{"formula": "Zn₄Cd₂MgTe₇", "sg": "R3m, no. 160", "case": "at 1 GPa", "xc": "hybrid DFT (HSE06)", "volume change [%]": -2.169}
{"formula": "Ti3Si2GeN8", "sg": "Cm", "case": "at 10 GPa", "xc": "DD-r2SCANH", "theoretical VBM–CBM gap [eV]": 2.15}
{"formula": "Sn₃CuNi₃", "sg": "Cm, no. 8", "xc": "hybrid DFT (HSE06)", "V/N [A^3/atom]": 16.4}
{"formula": "Al₃MgSr", "sg": "I-4m2, no. 119", "xc": "SevenNet-0 (machine-learned potential)", "formation enthalpy [eV atom⁻¹]": -0.19}
{"formula": "ZnKAs", "sg": "P6₃/mmc, no. 194", "xc": "r2SCANh", "theoretical smallest direct gap [eV]": 1.216}
{"formula": "Al₈Cu₄Rh₃Co", "sg": "Imm2, no. 44", "case": "+1.5% biaxial strain in the (001) plane, other dimensions held", "xc": "hybrid DFT (HSE06)", "average DOS within approximately ±0.4 eV of the Fermi level [states/eV per atom]": 0.087}
{"formula": "InAsS₂", "sg": "C2/m, no. 12", "xc": "DFT-PBEsol", "V/N [A^3/atom]": 24.8}
{"formula": "CuZr₃As", "sg": "Cmcm, no. 63", "xc": "DFT-PBEsol", "calculated density [g/cm3]": 6.929, "mean nearest-neighbour distance [Å]": 2.619, "a [Å]": 3.856, "lattice constant b [Å]": 10.46, "cell parameter along the c axis [Å]": 9.800, "mean As-site bond distance (CN = 6) [Å]": 2.611}
{"formula": "Fe4CoNi15", "sg": "P4/mmm", "case": "-3% uniaxial strain along [110], other dimensions held", "xc": "DFT-PBEsol", "mean nearest-neighbour distance [Å]": 2.387, "shortest Ni–X distance (X in the first shell) [Å]": 2.387, "longest center-to-vertex distance in the Ni coordination polyhedron [Å]": 2.461}
{"formula": "Ir₄MnGe₆", "sg": "I-42m, no. 121", "xc": "DFT-PBEsol", "remark": "not the ground state", "V/N [A^3/atom]": 17.0}
{"formula": "Ni₂Pt₂Co₃Mn", "sg": "P-4m2, no. 115", "xc": "hybrid DFT (HSE06)", "average DOS within approximately ±0.2 eV of the Fermi level [states/eV per atom]": 0.391, "spin polarization near the Fermi level [%]": -41.26, "largest atomic spin magnetic moment [Bohr magnetons]": 4.113}
{"formula": "Ti4NbW3Cu4", "sg": "P-1", "case": "at 5 GPa", "xc": "DFT-PBEsol", "average DOS within approximately ±0.4 eV of the Fermi level [states/eV per atom]": 0.647}